First-principles data

Formula, Symmetry, Theory, Energy of formation [eV/atom]
As3NaO12Ti2, R-3c, r2SCAN, -2.10